Simulation summary

## AbA BcB AbA BaB stacked WSe<sub>2</sub> homostructure of 4 layers, stacking notation starts at the bottom, capitals mark anions
r2SCAN+rVV10 results
remark: not checked against measurements
mean electrostatic potential at layer 2's atoms minus layer 1's (from the bottom): -38.9 mV
electron transfer upward from layer 1 to layer 2: 1.36 ×10¹² cm⁻²
mean electrostatic potential at layer 3's atoms minus layer 2's (from the bottom): 46.6 mV
electron transfer upward from layer 2 to layer 3: -1.46 ×10¹² cm⁻²
mean electrostatic potential at layer 4's atoms minus layer 3's (from the bottom): -6.7 mV
electron transfer upward from layer 3 to layer 4: 0.10 ×10¹² cm⁻²

## multilayer WS<sub>2</sub> (layers: 5, stacking: AbA BaB AcA BaB AbA), stacking notation starts at the bottom, capitals mark anions
rev-vdW-DF2 results
remark: not checked against measurements
mean electrostatic potential at layer 2's atoms minus layer 1's (from the bottom): 8.3 mV
mean electrostatic potential at layer 3's atoms minus layer 2's (from the bottom): -59.7 mV
mean electrostatic potential at layer 4's atoms minus layer 3's (from the bottom): 59.7 mV
mean electrostatic potential at layer 5's atoms minus layer 4's (from the bottom): -8.3 mV

## a 5-layer stack of BN in Ab Ca Ac Ca Ab stacking, sites lettered from the bottom, anions in capitals
r2SCAN+rVV10 results
remark: not checked against measurements
mean electrostatic potential at layer 2's atoms minus layer 1's (from the bottom): -90.9 mV
electron transfer upward from layer 1 to layer 2: 2.96 ×10¹² cm⁻²
mean electrostatic potential at layer 3's atoms minus layer 2's (from the bottom): 1.1 mV
electron transfer upward from layer 2 to layer 3: -0.03 ×10¹² cm⁻²
mean electrostatic potential at layer 4's atoms minus layer 3's (from the bottom): -1.1 mV
electron transfer upward from layer 3 to layer 4: 0.03 ×10¹² cm⁻²

## 4-layer MoS<sub>2</sub> nanosheet with AbA–BcB–AbA–BcB interlayer registry, stacking notation starts at the bottom, capitals mark anions
DFT-LDA results
remark: not checked against measurements
mean electrostatic potential at layer 2's atoms minus layer 1's (from the bottom): -66.2 mV
mean electrostatic potential at layer 3's atoms minus layer 2's (from the bottom): 78.8 mV
mean electrostatic potential at layer 4's atoms minus layer 3's (from the bottom): -94.7 mV

## 3-layer stack of H-MoTe2 in AbA CaC AcA stacking, stacking notation starts at the bottom, capitals mark anions
rev-vdW-DF2 with spin-orbit coupling results
remark: not checked against measurements
mean electrostatic potential at layer 2's atoms minus layer 1's (from the bottom): 63.7 mV
mean electrostatic potential at layer 3's atoms minus layer 2's (from the bottom): -6.5 mV